Computed values

PET-MAD-S 1.6 (machine-learned potential) run on trigonal In₂GaYN₄ in #156 finished: formation energy = -0.58 eV per atom